First-principles data

DFT (PBEsol) predicts that Fe₇Co [Fm3̄m] (remark: doubtful) has a total magnetic moment per atom of 0.4 μB per atom.